First-principles data

With r²SCAN+rVV10, we obtain for a (211)-oriented surface of NbCs₂I₄F₂ (space group I4/mmm) a surface formation energy of 0.2 J m-2.
Calculations on a (321)-oriented surface of sodalite-type tetracalcium trialuminate with r2SCAN (remark: may be polar) yield a surface formation energy of 1.5 J m-2.